Computed values

Calculations on HgInSbSe (space group R3m, rhombohedral) with SevenNet-l3i5 (machine-learned potential) yield a G_H of 12.95 GPa, an E_VRH of 34.99 GPa, a c11 of 58.74 GPa, a c12 of 31.99 GPa, a c13 of 27.19 GPa and a c33 of 63.32 GPa.

With MACE-MPA-0 (machine-learned potential), we obtain for CoCu3Al8 (space group C222) a G_H of 40.74 GPa, an E_VRH of 108.9 GPa, a Poisson's ratio ν_H in the Hill approximation of 0.337, an isotropic aggregate V_P of 6.119 km/s, a speed of sound (shear waves, polycrystal) of 3.034 km/s and an elastic Debye temperature θ_D of 415.3 K.

Calculations on RbAgHgSe₂ (space group I-4m2, tetragonal) with GGA-PBEsol yield a G_H of 10.12 GPa, an E_VRH of 27.13 GPa, a c11 of 61.23 GPa, a c12 of 14.01 GPa, a c13 of 17.99 GPa and a c33 of 37.13 GPa.

Calculations on HgCu₅ (space group P-62m, hexagonal) with PET-MAD-S 1.6 (machine-learned potential) yield a G_H of 39.45 GPa, an E_VRH of 106.4 GPa, a c11 of 159.1 GPa, a c12 of 93.23 GPa, a c13 of 90.47 GPa and a c33 of 191.4 GPa.

Calculations on PtSbSe (space group P213) with PET-OMAD-S (machine-learned potential) yield a G_H of 33.96 GPa, an E_VRH of 91.74 GPa, a c11 of 154.3 GPa, a c12 of 76.30 GPa, a c44 of 30.96 GPa and a Poisson's ratio ν_H in the Hill approximation of 0.350.

With MACE-MPA-0 (machine-learned potential), we obtain for In₃Al₂N₂As₃ (space group R3m, rhombohedral) a G_H of 27.54 GPa, an E_VRH of 73.70 GPa, a c11 of 117.9 GPa, a c12 of 54.60 GPa, a c13 of 50.43 GPa and a c33 of 135.9 GPa.

Calculations on CaV2O4 (space group Cmcm) with GGA-PBEsol (remark: not the ground state; doubtful: the cells may be in different spin or electronic states, so their differences needn't come from the stated change) yield a G_H of 118.0 GPa and an E_VRH of 299.3 GPa.

With MACE-MPA-0 (machine-learned potential), we obtain for Au₂Ag₃NiIn₂ (space group Amm2, orthorhombic) a G_H of 23.53 GPa, an E_VRH of 65.17 GPa, a Poisson's ratio ν_H in the Hill approximation of 0.385, an isotropic aggregate V_P of 3.291 km/s, a speed of sound (shear waves, polycrystal) of 1.423 km/s and an elastic Debye temperature θ_D of 182.7 K.